gas-phase electron-impact dissociative ionization e + SiF$_2$Br → SiF$_2$⁺ + Br + 2e by r²SCAN-D4//ωB97X-D3(BJ) (remark: not checked against measurements) => thermochemical threshold at 0 K 12.76 eV